TaNbN2 (P-62m)
functional: PBEsol
K_0: 351 GPa

TiTaW6 (Amm2)
functional: SevenNet-0 (machine-learned potential)
K_0: 261 GPa

Zr3S3Se2Te (P3m1, No. 156)
functional: rVV10
K_0: 35 GPa

Pd4SO3 (I-42m, No. 121)
functional: PET-OMAD-S (machine-learned potential)
K_0: 147 GPa